compound & case & functional & remark & log10 of the Mo(110)/Si3N4 uptake rate ratio at 150 °C & log10 of the Mo(110)/Si3N4 uptake rate ratio at 250 °C & log10 of the Mo(110)/Si3N4 uptake rate ratio at 350 °C \\
\hline
pristine Mo(110) compared with an amorphous Si3N4 surface carrying 4.3 NH2 and 4.3 NH groups per nm² & initial uptake of bis(cyclopentadienyl)dihydridomolybdenum after the inhibitor aniline (100 Pa; a full layer wherever it stays), precursor partial pressure 10 Pa & transition-state theory on r²SCAN+rVV10 (no better than guessing on published processes) & this method missed its lab check on sticking probabilities; first steps on ideal surfaces, not a film's selectivity; one patch of a glass that a learned potential made; the slab has a lower form; this approach missed its lab check on selectivity; uptake on Mo(110) is rough & -1.2 & -0.9 & -0.7 \\